Simulation summary

amorphous InGaZnO4, O atom (neighbours Ga at 1.87 Å (which has 4 O), Ga at 1.90 Å (4 O), In at 2.13 Å (5 O); 2.42 Å from the defect) at an O vacancy (charge +2; the missing O was bonded to 3 In and 1 Ga; nearest metals In at 2.2 Å, Ga at 2.4 Å, In at 2.4 Å, In at 2.6 Å and Ga at 3.4 Å), 1 eV broadening, energy scale calibrated to ZnO's measured peak | LAK with a full core hole on r²SCAN geometries (remark: such values missed their lab check; a learned potential made the glass) | oxygen K-edge XAS onset (0.25 Mb cross-section threshold): 532.44 eV | O K-edge XAS centroid (528–548 eV): 538.18 eV | photon energy of the 1st of 3 absorption maxima at the oxygen K edge: 533.6 eV | O K-edge absorption peak energy (2nd of 3 peaks): 536.1 eV | energy of the 3rd of 3 peaks in the O K-edge XAS spectrum: 538.7 eV
amorphous In-Ga-Zn-O (In:Ga:Zn = 1:1:2), O atom (of those within 4 Å) whose 1s level changes most at an O vacancy (charge +2) | r²SCAN with half a core hole (remark: such values missed their lab check; a learned potential made the glass; some sites aren't minima in HSE06; most sites include a lasting rearrangement of the glass) | onset energy E_onset of the O K absorption edge at 0.25 Mb (average of 16 site values, 1 eV broadening, calibrated against the measured ZnO peak): 531.67 eV | lower end of the range of oxygen K-edge onsets across 16 sites (defined at 0.25 Mb, 1 eV spectral broadening, energy axis calibrated with the measured ZnO peak): 530.66 eV | O K-edge onset (σ = 0.25 Mb, 1 eV broadening, calibrated to expt. ZnO peak, max. of 16 sites): 532.64 eV | 1σ spread in the O K-edge onset energy across 16 sites: 0.55 eV | site-averaged O K-edge XANES centroid (16 sites, range 528–548 eV, broadening 1 eV, aligned to the experimental ZnO peak): 538.67 eV | lowest of 16 site-resolved oxygen K-edge absorption centroids (taken from 528 to 548 eV, spectra broadened by 1 eV and calibrated to the experimental ZnO peak): 538.18 eV
amorphous In-Ga-Zn-O (In:Ga:Zn = 1:3:2), random O atom, pristine structure | LAK with a full core hole on r²SCAN geometries (remark: such values missed their lab check; a learned potential made the glass) | site-averaged oxygen K-edge X-ray absorption onset for the 3 atoms bound to 2 indium and 1 gallium (taken at 0.25 Mb after 1 eV broadening and calibration to the experimental peak of ZnO): 531.43 eV | mean O K-edge NEXAFS onset of the 3 sites having 1 In, 1 Ga and 1 Zn as bonded neighbours (threshold of 0.25 Mb, spectra broadened by 1 eV and calibrated to the experimental peak of ZnO): 531.95 eV | site-averaged O K-edge XANES centroid (32 sites, range 528–548 eV, broadening 1 eV, aligned to the experimental ZnO peak): 538.63 eV | lowest of 32 site-resolved oxygen K-edge absorption centroids (taken from 528 to 548 eV, spectra broadened by 1 eV and calibrated to the experimental ZnO peak): 538.17 eV | highest O K-edge XAS centroid among 32 sites (528–548 eV window, 1 eV broadening, aligned to the experimental peak of ZnO): 539.31 eV | site-to-site variation (1σ) in the O K-edge XAS centroid energy across 32 sites: 0.26 eV
amorphous In-Ga-Zn-O (In:Ga:Zn = 3:1:2), O atom (neighbours In at 2.13 Å (which has 6 O), In at 2.15 Å (6 O), In at 2.18 Å (5 O)), no defects, quench #2, broadening = 1 eV, energy calibrated to expt. ZnO peak | LAK with a full core hole on r²SCAN geometries (remark: such values missed their lab check; a learned potential made the glass) | oxygen K-edge XAS onset (0.25 Mb cross-section threshold): 530.74 eV | O K-edge XAS centroid (528–548 eV): 537.78 eV | photon energy of the 1st of 3 absorption maxima at the oxygen K edge: 533.0 eV | O K-edge absorption peak energy (2nd of 3 peaks): 534.9 eV | energy of the 3rd of 3 peaks in the O K-edge XAS spectrum: 538.9 eV